Calculated properties

Formula, Symmetry, Functional, Remark, Longitudinal optical phonon frequency at the Γ point [1/cm], experiment
scheelite-type barium tungstate, -, r2SCANh, the highest of several in any direction, 916, -
rocksalt ytterbium monosulfide, -, LDA, "the same as its TO mode, since it is a metal in this method", 254, "zone-centre LO phonon = 276 cm⁻¹ (77 K, IR)"
nickel tungstate, #13, r2SCAN+D4, the highest of several in any direction; with HSE06's ε∞, 901, -
pyrochlore yttrium dititanate, -, r2SCANh, the highest of several, 749, -
cadmium chloride, #166, revPBE+D3, the highest of several in any direction, 230, -
Ca(OH)2, P-3m1, r²SCAN, the highest of several in any direction, 3816, -
Rb2ZrF6, P-3m1, RPBE, the highest of several in any direction, 531, -
wurtzite CdS, P63mc, PBE, the highest of several in any direction, 279, "zone-centre LO phonon = 306 cm⁻¹ (wurtzite, A1)"
gahnite (zinc aluminate), -, r2SCAN+D3, the highest of several, 838, -
3R-cuprous chromite, -, r²SCAN, the highest of several in any direction; with HSE06's ε∞, 769, -
FeSb2O4, P42/mbc, revPBE, the highest of several in any direction, 650, -
Aurivillius-phase strontium bismuth niobate, #36, r²SCAN, the highest of several in any direction, 885, -
cesium hexafluorohafnate, #164, revPBE, the highest of several in any direction, 489, -
palmierite-type barium orthovanadate, -, PBEsol, the highest of several in any direction, 922, -
α-gallium telluride, -, r2SCAN+D4, the highest of several in any direction, 277, -
tetragonal BiOBr, P4/nmm, HSE06, the highest of several in any direction, 538, -
xenotime holmium phosphate, -, HSEsol, the highest of several in any direction, 1222, -
brucite magnesium hydroxide, -, LDA, the highest of several in any direction, 3677, -
delafossite CuGaO2, R-3m, PBEsol, the highest of several in any direction, 736, -
huebnerite manganese tungstate, -, PBE0, the highest of several in any direction, 915, -
tetragonal potassium bifluoride, -, r²SCAN, the highest of several in any direction, 1785, -
rocksalt niobium carbide, #225, MS2, "the same as its TO mode, since it is a metal in this method", 544, -
o-terbium manganite, -, r2SCAN+D4, the highest of several in any direction; with HSE06's ε∞, 735, -
tungsten oxytetrachloride, #79, r2SCANh, the highest of several in any direction, 951, -